First-principles data

Compound	Symmetry	Case	Functional	Remark	Result	expt.
MoW₂S₄Te₂	Cm, no. 8	nanosheet, 2-layer	HSE06+D3	-	calculated band gap 0.9 eV	-
AuAsO₄(100) surface	I4̄, no. 82	film 6.0 angstroms in thickness	hybrid DFT (HSE06)	-	calculated band gap 3.4 eV	-
Ir₅Ti₆(010) surface	Cmmm, no. 65	film 6.3 angstroms in thickness	DFT-PBEsol	-	calculated band gap 0.0 eV	-
Pb₆Se₅Te	C2/m, no. 12	-	DFT (r2SCAN)	-	shortest distance between two atoms 3.030 Å	-
rhombohedral Bi2Te3	R-3m	sheet, 1 layer	DFT (LDA)	-	ionization energy 5.5 eV	Bi2Te3 (R-3m): ionisation energy = 5.3 eV (photoemission threshold)
Co₂RuTa	I4/mmm, no. 139	-	DFT-PBEsol	-	volume 13 Å³ per atom	-
Cd₅S₄Se	I4̄, no. 82	-	DFT-PBEsol	without LO-TO splitting	highest zone-center phonon 289 cm⁻¹	-
AuPd₄(001) surface	Immm, no. 71	film 20.8 angstroms in thickness	r²SCAN+SOC	-	density of states within about 0.2 eV of the Fermi level 1.707 states/eV per atom	-
GaCsSe₂	C2/c, no. 15	V_{Se} (q = 0) defect, 32-atom supercell, referenced to the pure elements	DFT (r2SCAN)	-	formation energy 2.4 eV	-
Al₃Ga₅N₆As₂	P3m1, no. 156	S_{As} defect (next to 4 Ga), 1 in every 6 substituted	MS1	doubtful: it includes the strain energy of another functional's geometry	substitution energy -2.2 eV	-
NiPtFeMn	Imm2, no. 44	V_{Pt} (q = 0) defect, 32-atom supercell, referenced to the pure elements	DFT (r2SCAN)	doubtful: it includes the strain energy of another functional's geometry	formation energy 1.7 eV	-
Si₂CGe	Fmm2, no. 42	-	DFT-PBEsol	-	density of states within about 0.2 eV of the Fermi level 0.074 states/eV per atom	-
La₂Mg₂Sb₂N(100) surface	I4/mmm, no. 139	film 9.1 angstroms in thickness	DFT (r2SCAN)	-	mean distance to the nearest neighbour 2.474 Å; distance between the film's outermost nuclei 7.090 Å; shortest distance between two atoms 2.111 Å	-
AuCs₃Ge₄(100) surface	Pmmn, no. 59	film 10.7 angstroms in thickness	hybrid DFT (HSE06)	-	mean distance to the nearest neighbour 2.912 Å; distance between the film's outermost nuclei 9.989 Å; shortest distance between two atoms 2.539 Å	-
SnHfCd₂O₆	R3, no. 146	-	DD-r²SCANH	-	calculated widest gap near the Fermi level 4.493 eV; calculated gap between filled and empty levels 4.493 eV	-
In3AlSb4	R3m	P substituting for Sb (site 4 of 4), 1 in 16	DFT (r2SCAN)	-	substitution energy 0.0 eV	-
WTa₂Si₂(100) surface	P4/mbm, no. 127	film 13.1 angstroms in thickness	hybrid DFT (HSE06)	-	work function 4.6 eV	-
Ni₃Pt₃Ir	R3̄, no. 148	-	DFT-PBEsol	-	lowest optical phonon at the zone centre (negative if imaginary) 98.32 cm⁻¹	-
ZnSr₄(101) surface	I4/m, no. 87	film 3.7 angstroms in thickness	DFT-PBEsol	-	density of states within about 0.2 eV of the Fermi level 1.189 states/eV per atom	-
ZnCd₆MgSe₈	I4̄m2, no. 119	V_{Cd} (q = 0) defect, 32-atom host supercell	DFT (r2SCAN)	doubtful: the moment doesn't fit the electron count, so bands are partly filled on this k-mesh	net spin moment of the cell 1.25 μB; largest spin moment on one atom 0.216 μB	-
KBiSTe	R3m	(11-20) surface, 4.3 Å film	DFT (LDA)	doubtful: it includes the strain energy of another functional's geometry	surface energy 0.4 J/m²	-
CuGeAsSe(112̄0) surface	R3m, no. 160	film 7.9 angstroms in thickness	hybrid DFT (HSE06)	doubtful: it includes the strain energy of another functional's geometry	surface energy 0.5 J/m²	-
V3Mn2Co	P4/mmm	(110) surface, 8.1 Å film	GAM	doubtful	work function 4.4 eV	-
PdPtTi	Pnma, no. 62	-	OFR2	-	density of states within about 0.4 eV of the Fermi level 0.610 states/eV per atom	-
gurimite (barium orthovanadate)	-	Zr_{Ba} defect (6-fold site), dopant: Zr, 16.7%	DFT-PBEsol	doubtful: two programs disagree under PBEsol	largest spin moment on one atom 1.319 μB	-
Ni₃V(101̄0) surface	P6₃/mmc, no. 194	film 8.5 angstroms in thickness	HISS	-	work function 4.9 eV	-
Mo₃V₃Sb₂(101̄0) surface	R32, no. 155	film 6.1 angstroms in thickness	PET-OMAD-S (machine-learned potential)	-	surface energy 2.3 J/m²	-
Cu₂SrSiS₄	I4̄2m, no. 121	Bi_{Si} defect, 1 in every 4 substituted	DFT (r2SCAN)	-	substitution energy 3.4 eV	-
triclinic bismuth niobate	-	Ru_{Nb} defect (site 1 of 2), 1 in every 4 substituted	PBEsol+SOC	-	net spin moment of the cell 2.977 μB; largest spin moment on one atom 1.727 μB; largest orbital moment on one atom, in size 0.039 μB	-
Cu3InO6	C2/m	-	HISS	-	density of states within about 0.4 eV of the Fermi level 0.000 states/eV per atom; largest spin moment on one atom 1.151 μB	-
W3Mo2Ge2Si8	C2/m	In substituting for Ge, 1 in 6	DFT (r2SCAN)	-	substitution energy 1.5 eV	-
InTi₃N(100) surface	C2/m, no. 12	film 13.3 angstroms in thickness	DFT (r2SCAN)	-	density of states within about 0.2 eV of the Fermi level 0.789 states/eV per atom	-